{"formula": "HfZrTa2Ge2", "sg": "I4mm", "case": "V substituting for Ta, 1 in 10", "xc": "r2SCAN+SOC", "remark": "doubtful: it includes the strain energy of another functional's geometry", "substitution energy [eV]": -0.19}
{"formula": "Ga2Al4As5Sb", "sg": "R3", "case": "Si incorporated on the Ga sublattice (Si_Ga) (next to 4 As), 1 in every 8 substituted", "xc": "HSE06", "remark": "doubtful: it includes the strain energy of another functional's geometry", "substitution energy [eV]": 2.00}